Computed values

SiCl<sub>2</sub>OCH(CH<sub>2</sub>N(CH<sub>3</sub>)<sub>2</sub>)(CH<sub>3</sub>)* → SiCl<sub>2</sub>* + dmap* on the Ni/Si-terminated NiSi(111) surface (dmap: 1-dimethylamino-2-propoxide) was studied in RPBE//rev-vdW-DF2 (remark: not checked against measurements), where its reaction energy E<sub>rxn</sub>, non-interacting separate adsorbates equals -0.50 eV.